{"compound": "cubic Cr₂₃C₆", "space_group": "Fm-3m", "system": "B at the C position, on 1 of 6 sublattice sites", "method": "DFT-PBEsol", "density of states within about 0.4 eV of the Fermi level [states/eV per atom]": 0.838}
{"compound": "triclinic InGaAl₄P₆", "space_group": "P1", "method": "DFT-PBEsol", "Vickers hardness (empirical estimate) [GPa]": 6.670, "longitudinal speed of sound in a polycrystal [km/s]": 6.727, "transverse speed of sound in a polycrystal [km/s]": 3.756, "elastic Debye temperature [K]": 450.2}
{"compound": "beta-CrAsO₄", "method": "r²SCAN+rVV10", "calculated widest gap near the Fermi level [eV]": 2.060, "calculated gap between filled and empty levels [eV]": 2.060}
{"compound": "CaSi2O5", "space_group": "P-1", "system": "Sb substituting for Si (site 5 of 5), 1 in 8", "method": "DD-r²SCANH", "calculated gap between filled and empty levels [eV]": 3.711, "net spin moment of the cell [μB]": 1, "largest spin moment on one atom [μB]": 0.248}